Computed values

We ran r2SCAN on HSE06 geometries on the B–H complex (B_Si–H_i) in quartz (SiO2) (space group P3_221, #154) (charge -1, spin 1/2, about C1 symmetry, nucleus: O with 1 B at 1.47 Å and 1 Si at 1.58 Å, 2.35 Å from the atom with the most spin) (remark: this charge is never the stable one) and found that its ¹⁷O NQCC is -6.00 MHz and its site spin magnetisation (Voronoi-cell integration) is 0.034 electrons.

We ran ωB97M-V/SMD//B3LYP-D4 on Si(CH3)3-OSi(OH)3 (a model compound for silanized oxides or low-k films) undergoing Si–O cleavage by H2F3⁻ in aqueous medium (3 further explicit waters, etchant at 1 mol/L, direct path with no adduct) (remark: this method missed its lab check) and found that its Gibbs free energy barrier at 25 °C (largest rise from the reactants or any preceding minimum) is 75.7 kJ mol⁻¹, its log10 of the Eyring rate constant per bond (s⁻¹) at 25 °C and 1 M etchant is -0.5 and its Eyring log(k2/M⁻¹ s⁻¹) per bond at 25 °C and infinite dilution is -0.5.

We ran HSE06 on r2SCAN geometries on substitutional O on the C site at the Si core of the basal 90° Shockley partial dislocation in SiC (space group P6_3mc, #186) (4H polytype, Burgers vector 1/3⟨1-100⟩, line along ⟨11-20⟩, glide plane (0001), core structure: glide set, with the double-period reconstruction, one defect per 12.3 Å of line) (remark: not checked against measurements) and found that its most stable charge state at the dislocation core with the Fermi level at mid-gap is 0.00 e, its ground-state charge of the defect in bulk material away from the dislocation, EF at the middle of the band gap is 2 e, its core-site defect level (+2/0) above bulk Ev is 1.56 eV, its bulk defect level (+2/+1) above Ev is 2.12 eV and its bulk defect level (+1/0) above Ev is 2.33 eV.

When the vapor-phase ligand metathesis of GeCl4 with Al(CH3)3 giving GeCl3CH3 and Al(CH3)2Cl is calculated with transition-state theory with Eckart tunneling on r2SCAN-D4//ωB97X-D3(BJ) (remark: not checked against measurements), the log10 k at 100 °C (high-pressure limit, k in cm³ molecule⁻¹ s⁻¹) is -21.3, the log10 k at 200 °C (high-pressure limit, k in cm³ molecule⁻¹ s⁻¹) is -19.9, the log10 k at 300 °C (high-pressure limit, k in cm³ molecule⁻¹ s⁻¹) is -19.0 and the log10 k at 400 °C (high-pressure limit, k in cm³ molecule⁻¹ s⁻¹) is -18.4.

When Ir adatom at a close-packed Mo(110) step is calculated with transition-state theory on r2SCAN+rVV10 (remark: this method missed its lab check on barriers; the slab's magnetism may be an artefact), the rate constant k(25 °C) per path for hops along the step's lower edge is 4.6 s⁻¹, the rate constant k(100 °C) per path for hops along the step's lower edge is 990 s⁻¹, the rate constant k(250 °C) per path for hops along the step's lower edge is 460000 s⁻¹ and the rate constant k(400 °C) per path for hops along the step's lower edge is 1.4e+07 s⁻¹.

When O vacancy near the amorphous Al2O3/amorphous InGa3Zn2O8 interface (0.8 Å into the amorphous InGa3Zn2O8 from interface 2, total charge +2, reaction: H in the O vacancy + H on a nearby anion → the vacancy + H2) is calculated with hybrid DFT (HSE06) (remark: one path at one site in one model; the reactants have a lower arrangement; not checked against measurements), the Ea,fwd is 0.65 eV and the ΔE = E_final − E_initial is -0.55 eV.

When the loss of one F atom from adsorbed RhF4 to the Al/Rh-terminated RhAl(110) surface, leaving RhF3* and F* is calculated with harmonic transition-state theory on rev-vdW-DF2 (remark: this method missed its lab check on barriers; further bonds break past the saddle), the log10(kf/s⁻¹) at 200 °C is 9.1, the log10(kf/s⁻¹) at 300 °C is 10.2, the log10(kf/s⁻¹) at 400 °C is 10.9 and the log10 kb (s⁻¹ per site, unit coverages) at 300 °C is 13.1.

We ran harmonic transition-state theory on optB88-vdW//rev-vdW-DF2 on the step N2H4* + O* → NH2NH* + OH* on Ru(0001) with a preadsorbed O coverage of 11.8 nm⁻² (1.02 nm² cell) (remark: the same calculation in rev-vdW-DF2 missed its lab check on clean surfaces' barriers; the barrier may be too low, as DFT didn't follow the whole path) and found that its log10 of the forward reaction rate per site in s⁻¹ at unit coverages and 200 °C is 4.6, its log10 of the forward reaction rate per site in s⁻¹ at unit coverages and 300 °C is 6.0, its log10 of the forward reaction rate per site in s⁻¹ at unit coverages and 400 °C is 7.0 and its log10 kb (s⁻¹ per site, unit coverages) at 300 °C is 4.5.

We ran harmonic transition-state theory on RPBE//rev-vdW-DF2 on the surface reaction MoF3(a) → MoF2(a) + F(a) on the Si termination of hexagonal MoSi2(10-11) (remark: the surface itself rearranges; a bond is so stretched that an adsorbate may be little more than its pieces; the saddle has no imaginary mode on a rigid slab; the barrier may be too low, as DFT didn't follow the whole path; the barrier may be far too high, as the path may not begin at the reactant's lowest pose; the path may not begin at the reactant's pose) and found that its log10(kf/s⁻¹) at 200 °C is 5.7, its log10(kf/s⁻¹) at 300 °C is 6.9 and its log10(kf/s⁻¹) at 400 °C is 7.7.

We ran transition-state theory on r2SCAN+rVV10 on bis(dimethylamino)dimethylsilane adsorbed on Mo native oxide, modeled as a-MoO3 with 4.1 OH/nm² (1.46 nm² cell) (remark: not checked against measurements; an electron probably moves on adsorption; one patch of a glass that a learned potential made; the adsorbed molecule is an ion) and found that its Arrhenius parameter Ea of molecular desorption at 250 °C is 0.97 eV, its log10(ν_des / s⁻¹) for desorption of the intact molecule at 250 °C is 17.8, its log10 k_des (k_des in s⁻¹) for desorption of the intact molecule at 150 °C is 6.2, its log10 k_des (k_des in s⁻¹) for desorption of the intact molecule at 250 °C is 8.4, its log10 k_des (k_des in s⁻¹) for desorption of the intact molecule at 350 °C is 9.9 and its log10 k_des (k_des in s⁻¹) for desorption of the intact molecule at 450 °C is 11.0.

When the reaction (Cp)* → cyclo[CCHCHCHCH]* + H* on Rh(111) precovered with 4.0 CO per nm² (1.01 nm² cell) is calculated with optB88-vdW//rev-vdW-DF2 (remark: not checked against measurements), the ΔE of reaction with adsorbates at infinite separation is 0.90 eV.

We ran hybrid DFT (HSE06) on interstitial Mg (Mg_i) in wurtzite InN (remark: a further charge may be stable; a lower state may be missing; this method missed its lab check) and found that its most positive stable charge state is 2 e and its lowest stable net charge is 0.00 e.